First-principles data

La_Hf in the TiN(111)–m-HfO$_{2}$(001)–TiN(111) capacitor stack, in m-HfO$_{2}$, 7.7 Å from the outermost atomic plane of the electrode at interface 2, coordinated by 7 O, 6.3×10¹³ cm⁻² by r²SCAN (remark: one site in one model; not checked against measurements) => formation energy at the electrode Fermi level, referenced to dhcp La and hcp Hf 0.56 eV